crystal	system	functional	remark	result
an In vacancy near the interface of Al2O3 on In0.5Ga0.5As(110)	7.0 Å into the In0.5Ga0.5As from interface 2, the lower (110) face of In0.5Ga0.5As against Al2O3, at a site bonded to 4 As	HISS	one site in one model; the same calculation in HSE06 missed its lab check	(-2/-3) charge transition level above the VBM of In₀.₅Ga₀.₅As 0.75 eV
In vacancy near the pseudomorphic In₀.₅Ga₀.₅As/InP(001) interface	5.1 Å into the In₀.₅Ga₀.₅As from interface 1, site bonded to 4 As	HISS	one site in one model; a metastable level in HSE06; the defect moves or rebonds away from this site; the same calculation in HSE06 missed its lab check	(+3/+2) charge transition level above the VBM of In₀.₅Ga₀.₅As 0.45 eV; (0/-1) charge transition level above the VBM of In₀.₅Ga₀.₅As 0.24 eV